Formula; Symmetry; System; Functional; Result
(100)-oriented Sn2Si5 surface; C2/m; 16.4 Å thick hydrogen-passivated film; HISS; calculated bandgap energy 1.17 eV
MoPd5; P-62m; -; PET-OMAD-S (machine-learned potential); formation energy -0.10 eV/atom